EtOH adsorbed on Ge(100)-(2×1), with one SH and one H on each dimer, and every SH on the same side of the row, adsorbed as the whole molecule, 0.78 per square nanometre by r²SCAN+rVV10 => deformation energy of the surface 0.05 eV, deformation energy of the adsorbate 0.02 eV, adsorbate-surface interaction energy relative to the deformed fragments -0.63 eV, nonlocal vdW term of the adsorption energy -0.22 eV